AlInHgO4(11-20) surface [R3m], 5.0-Å-thick slab; PBE; electron affinity 5.04 eV
ZrOSe(001) surface [P213], 5.8-Å-thick slab; PBE; ionization energy 5.28 eV
ordered Sc0.875In0.125N [P2/m]; LAK; computed widest gap near the Fermi level 1.000 eV; computed gap between filled and empty levels 1.000 eV
Ga4ZnNi(100) surface [C2/m], 10.0-Å-thick slab; PBEsol; mean distance to the nearest neighbour 2.413 Å; distance between the film's outermost nuclei 8.214 Å; shortest distance between two atoms 2.341 Å
Ta2Nb2AsP3 [C2], Si substituting for P (next to 4 Nb and 2 Ta), 8.33% Si; PBE; density of states within about 0.4 eV of the Fermi level 0.259 states/eV per atom
MoSSe [P-3m1], point defect Se_Mo^0, 24 atoms per supercell, pure elements as reference; PBE+D3(BJ); formation energy 5.56 eV
Mn6InGaC2 [Fm-3m], neutral Ga vacancy, 40-atom cell, from the pure elements; SevenNet-0 (machine-learned potential); formation energy 1.60 eV
AgAu2Zr5Hf(100) surface [Fmm2], 6.9-Å-thick slab; r²SCAN; mean distance to the nearest neighbour 2.857 Å; distance between the film's outermost nuclei 4.761 Å; shortest distance between two atoms 2.738 Å
Al2CrMnO4Cl4 [Fmm2]; r²SCAN+rVV10; volume 15.3 Å³ per atom
In3PAs2 [Imm2], (100) surface, 6.4 Å film; PBEsol; mean distance to the nearest neighbour 2.568 Å; distance between the film's outermost nuclei 4.807 Å; shortest distance between two atoms 2.515 Å
SnPS3 [Pc]; HSE03; computed widest gap near the Fermi level 2.650 eV; computed gap between filled and empty levels 2.650 eV
orthorhombic distrontium silicide(010) surface, 7.7-Å-thick slab; PBEsol; ionization energy 2.15 eV
B33 NiHf; SevenNet-l3i5 (machine-learned potential); volume 16.2 Å³ per atom
ZrSiC2 [P63mc]; PBE; hole mass (harmonic mean over directions) 0.755 m_e
V2TiHfO8 [Immm]; MACE-MPA-0 (machine-learned potential); volume 11.1 Å³ per atom
InCuSSe [Cc]; optB88-vdW (remark: doubtful: it includes the strain energy of another functional's geometry); formation energy -0.55 eV per atom
WTaSi4(010) surface [Cmmm], 4.0-Å-thick slab; PBEsol; surface energy 2.50 J/m²
MoTi3N2 [Imm2], point defect B_i^0, -3% equibiaxial strain parallel to (001) ({001} of the underlying tetragonal lattice), 30-atom simulation cell, pure elements as reservoirs; PBE; formation energy -0.43 eV
NiCu5 [C2/m], (010) surface, 3.8 Å film; EAM (force field); surface energy 2.39 J/m²
TiZr2HfN4 [R3m]; PBE; lattice constant a 3.188 Å; lattice constant c 31.12 Å
Pb4SSeTe2 [Pmm2]; HSE06@PBE; computed widest gap near the Fermi level 0.704 eV; computed gap between filled and empty levels 0.704 eV
Ga4YLi(11-20) surface [P-6m2], 6.5-Å-thick slab; PBE; work function 4.17 eV
VSiC2 [P3m1], point defect Bi_V (site 2 of 2), dopant: Bi, 12.5%; r²SCAN; lattice constant a 3.139 Å; lattice constant c 10.59 Å; mean distance from the doped site to its 4 nearest neighbours 2.301 Å; change in volume per atom 3.787 %
WTiO5 [Pmn21]; PBE; computed band gap 1.19 eV